First-principles data

ScMnNi2 (P4/mmm, no. 123)
functional: r2SCAN meta-GGA
crystallographic density Dx: 6.53 g cm⁻³
E_compound − E_competing phases: 56 meV per atom
cohesive energy: 4.48 eV per atom
D(EF): 0.58 per eV per atom

Mg5Al6O14 (P2/m, no. 10)
functional: r2SCAN meta-GGA
crystallographic density Dx: 3.61 g cm⁻³
E_compound − E_competing phases: 85 meV per atom
cohesive energy: 5.92 eV per atom

CsMg6Al5Te14 (P1, no. 1)
functional: r2SCAN meta-GGA
crystallographic density Dx: 4.08 g cm⁻³
E_compound − E_competing phases: -6 meV per atom

Ir2P (Fm-3m, no. 225)
functional: DFT (PBEsol)
crystallographic density Dx: 16.29 g cm⁻³
E_compound − E_competing phases: -38 meV per atom
D(EF): 0.28 per eV per atom
measured: density = 16.163 g/cm³ (x-ray)

K3PtIn (P-6m2, no. 187)
functional: r2SCAN meta-GGA
crystallographic density Dx: 2.99 g cm⁻³
E_compound − E_competing phases: 37 meV per atom
cohesive energy: 2.36 eV per atom

RbBiO2 (C2/c, no. 15)
functional: r²SCAN+rVV10
crystallographic density Dx: 6.62 g cm⁻³
E_compound − E_competing phases: -26 meV per atom
cohesive energy: 3.78 eV per atom

CaWON2 (Pna21)
functional: rev-vdW-DF2
crystallographic density Dx: 7.35 g cm⁻³

VCoAs (F-43m, no. 216)
functional: r2SCAN meta-GGA
crystallographic density Dx: 7.35 g cm⁻³
E_compound − E_competing phases: 69 meV per atom
cohesive energy: 4.46 eV per atom
D(EF): 0.80 per eV per atom

TiSeS (F-43m, no. 216)
functional: r²SCAN+rVV10
crystallographic density Dx: 4.24 g cm⁻³
E_compound − E_competing phases: 25 meV per atom
cohesive energy: 4.95 eV per atom
D(EF): 0.04 per eV per atom

NH4CuSO3 (R-3, no. 148)
functional: r²SCAN+U
crystallographic density Dx: 2.73 g cm⁻³
measured: NH4CuSO3 (hexagonal, R-3m): density = 2.72 g/cm³ (X-ray density)

Mg14Ti7O12N9 (P-3m1, no. 164)
functional: DFT (PBEsol)
crystallographic density Dx: 4.18 g cm⁻³
E_compound − E_competing phases: 5 meV per atom
D(EF): 0.14 per eV per atom

CaMg2 (Fd-3m)
functional: r2SCAN meta-GGA
crystallographic density Dx: 1.73 g cm⁻³
E_compound − E_competing phases: -54 meV per atom
D(EF): 0.64 per eV per atom